First-principles data

[r²SCAN+SOC] Ga3In3Sr2Zn2 in C2: density of states within about 0.4 eV of the Fermi level = 0.306 states/eV per atom, energy of mixing from SrZnIn3 and SrZnGa3 in the I4mm structure = 28.42 meV/atom
[r2SCAN] VRuFePt in Pmmm, neutral V-on-Fe antisite, 32-atom cell (remark: doubtful): density of states within about 0.4 eV of the Fermi level = 0.695 states/eV per atom, spin polarisation near the Fermi level = -41.02 %, net spin moment of the cell = 13.52 μB, largest spin moment on one atom = 3.160 μB
[r²SCAN+SOC] YRu2Zn2C in P4/mmm: density of states within about 0.4 eV of the Fermi level = 0.444 states/eV per atom
[sX-LDA] ordered HfSi0.5Ge0.5 in P4/mmm: density of states within about 0.4 eV of the Fermi level = 0.224 states/eV per atom